Compound	System	Functional	Remark	Result
half-OH, half-H terminated Si(100)-(2×1) surface (one of each per dimer, every OH on the same side of the row)	etch step (*Si)2(*SiH)Si(OH) + HF(g) → (*Si)2SiF(OH) + *SiH2 (HF breaking the Si-Si dimer bond), in-plane supercell area: 1.18 nm2	rev-vdW-DF2//r2SCAN+rVV10	not checked against measurements	ΔE_ads before reaction (negative if bound) -0.70 eV; E(product) − E(separated reactants) -1.35 eV
hydroxylated α-cristobalite SiO2(101) (4.9 OH/nm², single silanols)	etch step (*O)2(*S)SiF + HF(g) → (*O)2SiF2 + *SH (HF breaking the Si-S back bond; S in place of one of the site's O neighbours), lateral cell size: 1.63 nm²	HSE06-D3(BJ)//r2SCAN+rVV10 with a ωB97M-V cluster correction	not checked against measurements	ΔE_ads prior to reaction (< 0 when bound) -0.70 eV; E(product) − E(separated reactants) -0.12 eV